First-principles data

Task: estimate the r²SCAN+rVV10 result for a full inhibitor layer of (dimethylamino)dimethyl(3,3,3-trifluoropropyl)silane (bound by SiMe2(C2H4CF3)(NMe2) + H* → SiC5H10F3* + C2H7N) on amorphous HfO2 with 6.7 OH/nm² (inhibitor coverage 1.7 nm⁻² (molecules), 1.19 nm² cell) (remark: one patch of a glass that a learned potential made).
Answer: highest occupied level of the slab (relative to vacuum) -5.73 eV and lowest unoccupied level of the slab (relative to vacuum) -1.41 eV